DFT results

(1 1 0)-oriented Fe2Nb2O7 surface (space group C2/m, monoclinic), 10.0 Å film
functional: r2SCAN
largest spin moment on one atom: 3.526 μB

Sc2TiNbGe2 (space group P-4m2, tetragonal), Y-on-Sc substitution, 1 in 8
functional: vdW-DF3-opt1
density of states within about 0.4 eV of the Fermi level: 0.785 states/eV per atom

SnPtO4, Ge-on-Sn substitution in a sheet, 25% Ge
functional: HSE06
ionization potential: 8.6 eV

BaSrSnBiO6 (space group F-43m, cubic)
functional: r2SCAN
remark: doubtful: the cell and its end members may not have kept one structure
energy of mixing from Ba2SnBiO6 and Sr2SnBiO6 in the Fm-3m structure: 2.612 meV/atom

LaCoSb2 (space group P4/nmm, tetragonal)
functional: PBEsol
volume: 23 Å³ per atom

HfZrVN3 (space group Imm2, orthorhombic)
functional: r2SCAN
density of states within about 0.2 eV of the Fermi level: 0.234 states/eV per atom
spin polarisation near the Fermi level: 1.03 %
largest spin moment on one atom: 1.984 μB

InSb3S6 (space group Cmc21, orthorhombic), neutral Sb-on-In antisite defect, 40-atom cell
functional: r2SCAN+D3(BJ)
calculated widest gap near the Fermi level: 1.142 eV
calculated gap between filled and empty levels: 1.142 eV

Pd5S2 (space group P-1, triclinic)
functional: r2SCAN+rVV10
density of states within about 0.4 eV of the Fermi level: 0.562 states/eV per atom

Sc2SnN (space group P63/mmc, hexagonal)
functional: optB88-vdW
density of states within about 0.2 eV of the Fermi level: 0.320 states/eV per atom

Au3Ag7In2 (space group P3m1), neutral Au-on-Ag antisite (site 3 of 7), 48-atom cell, from the pure elements
functional: HSE06
remark: doubtful: it includes the strain energy of another functional's geometry
formation energy: -0.1 eV

(11-20)-oriented MnFe surface (space group P-6m2, hexagonal), 8.5 Å film
functional: MEAM (force field)
surface energy: 1.9 J/m²

(10-11)-oriented La2Pd6Sn surface (space group P-3m1, trigonal), 15.4 Å film
functional: mBEEF
calculated band gap: 0.0 eV

(1 0 0)-oriented WRh2Cu surface (space group I4/mmm, tetragonal), 5.8 Å film
functional: r2SCAN
work function: 4.9 eV

SrPtAgGa2 (space group Cmme, orthorhombic), Au-on-Ag substitution, 1 in 6
functional: SCAN+rVV10
remark: doubtful: it includes the strain energy of another functional's geometry
substitution energy: -0.9 eV

monoclinic dibarium titanate, Na-on-Ba substitution (6-fold site), 1 in 8
functional: HISS
calculated widest gap near the Fermi level: 3.111 eV
calculated gap between filled and empty levels: 3.079 eV
net spin moment of the cell: 1 μB
largest spin moment on one atom: 0.793 μB

thortveitite (scandium pyrosilicate) (space group C2/m, monoclinic), In-on-Si substitution, 1 in 8
functional: PBEsol
substitution energy: 7.0 eV

La2ScGe2 (space group P4/mbm, tetragonal)
functional: BEEF-vdW
density of states within about 0.2 eV of the Fermi level: 0.862 states/eV per atom

(0 1 0)-oriented GaAl3N2P2 surface (space group Cm, monoclinic), 6.9 Å film
functional: HSE06
electron affinity: 3.3 eV

Ta5Mo2 (space group C2/m)
functional: PBEsol
remark: without LO-TO splitting
highest zone-center phonon frequency: 224 cm⁻¹

copper germanium selenide (Cu2GeSe3) (space group Cmc21, orthorhombic)
functional: PBEsol
bulk modulus: 70 GPa

Mg2Co4As3P (space group Amm2, orthorhombic)
functional: r2SCAN
remark: doubtful
shear modulus (Hill average): 41.61 GPa
Young's modulus (Hill average): 112.1 GPa
highest zone-centre vibration of the computed cell: 394.9 cm⁻¹
energy of mixing from MgCo2P2 and MgCo2As2 in the I4/mmm structure: 1.425 meV/atom
Poisson's ratio (Hill average): 0.348
longitudinal speed of sound in a polycrystal: 5.352 km/s

BaCuSn (space group P4/nmm, tetragonal), Zr-on-Ba substitution, 1 in 8
functional: r2SCAN
lattice constant a: 4.660 Å
lattice constant c: 7.778 Å
mean distance from the doped site to its 10 nearest neighbours: 3.151 Å
change in volume per atom: -2.590 %

ScInCr2O8 (space group P-3m1, trigonal)
functional: vdW-DF-cx
remark: doubtful: it includes the strain energy of another functional's geometry
formation energy: -2.2 eV per atom

ScGa4Al3N8 (space group Cm), neutral Ga vacancy (site 4 of 4), 32-atom cell
functional: TASK
calculated widest gap near the Fermi level: 2.203 eV
calculated gap between filled and empty levels: 0.195 eV